compound & symmetry & system & functional & remark & result \\
\hline
TiSi2 & Cmcm & B trapped at a vacancy of Ti, B next to 3 Si and 3 Ti, host Si displaced off the lattice sites & PBEsol on rescaled r2SCAN geometries & not checked against measurements & binding energy of interstitial B to the vacancy (positive if they attract, without zero-point energy) 0.96 eV; binding energy of interstitial B to the vacancy (positive if they attract, with zero-point energy from r2SCAN) 1.00 eV \\
ScAl & Pm$\bar{3}$m & V_Al–B complex, B next to 8 Sc and 6 Al & r2SCAN & not checked against measurements & binding energy of interstitial B to the vacancy (positive if they attract, without zero-point energy) 0.67 eV; binding energy of interstitial B to the vacancy (positive if they attract, with zero-point energy) 0.74 eV \\